| Compound | Space group | Theory | Formation energy [eV atom⁻¹] |
|---|---|---|---|
| FeFrI3 | C2/c, #15 | r2SCAN+U+rVV10 | -0.99 |
| Mn2TlBr6 | P-31m, #162 | r2SCAN+U+rVV10 | -1.02 |